Computed values

trigonal MgMnAsO6 [No. 163], absolute temperature 300 K / r2SCAN+U / median speed (heat carriers along the worst direction): 2.4 km/s / median lifetime (heat carriers along the worst direction): 8.0 ps
monoclinic Sr2GaGeN [No. 11], absolute temperature 600 K / r2SCAN / median speed (heat carriers along the best direction): 1.7 km/s / median lifetime (heat carriers along the best direction): 4.8 ps
tetragonal Rb2ZnGeSe4 [No. 121], absolute temperature 300 K / r2SCAN+rVV10 / median speed (heat carriers along the worst direction): 1.2 km/s / median lifetime (heat carriers along the worst direction): 8.9 ps
orthorhombic Sc2Se3 [No. 71], absolute temperature 300 K / r2SCAN / median speed (heat carriers along the worst direction): 1.9 km/s / median lifetime (heat carriers along the worst direction): 36 ps
triclinic Ba3Si2B6O16 [No. 2], absolute temperature 600 K / r2SCAN / median speed (heat carriers along the worst direction): 1.9 km/s / median lifetime (heat carriers along the worst direction): 4.5 ps
tetragonal KMgSb [No. 129], absolute temperature 600 K / r2SCAN+rVV10 / median speed (heat carriers along the best direction): 1.6 km/s / median lifetime (heat carriers along the best direction): 7.3 ps
Rb3AuGe4 [Pmmn], at 300 K / r2SCAN / median speed (heat carriers along the worst direction): 0.95 km/s / median lifetime (heat carriers along the worst direction): 14 ps
tetragonal CaHI [No. 129], absolute temperature 600 K / r2SCAN+rVV10 / median speed (heat carriers along the best direction): 1.8 km/s / median lifetime (heat carriers along the best direction): 7.0 ps
rhombohedral ScBr3 [No. 148], absolute temperature 600 K / r2SCAN+rVV10 / median speed (heat carriers along the worst direction): 1.3 km/s / median lifetime (heat carriers along the worst direction): 5.7 ps
hexagonal ordered Ga0.5Al0.5Te [No. 187], absolute temperature 300 K / r2SCAN+rVV10 / median speed (heat carriers along the best direction): 1.5 km/s / median lifetime (heat carriers along the best direction): 44 ps
monoclinic YCo3O6 [No. 12], absolute temperature 600 K / r2SCAN+U / median speed (heat carriers along the best direction): 3.3 km/s / median lifetime (heat carriers along the best direction): 3.6 ps
trigonal CaPdIrO6 [No. 163], absolute temperature 300 K / r2SCAN / median speed (heat carriers along the best direction): 2.3 km/s / median lifetime (heat carriers along the best direction): 13 ps